Calculated properties

Within r2SCAN+rVV10, Nb1 O6 Pb2 Zr1 (#225) (+1.5% uniaxial deformation along [110]) is found to have an electronic DOS in a window of about ±0.2 eV centered on the Fermi energy of 0.371 states/eV per atom, an energy relative to the unstrained structure of 0.771 meV/atom and a tension-positive uniaxial stress of 1.319 GPa.
Within revTPSS, Sn4S2SeTe (Pm) (on the lattice of Ge4S2SeTe) is found to have an electronic DOS in a window of about ±0.2 eV centered on the Fermi energy of 0.090 states/eV per atom.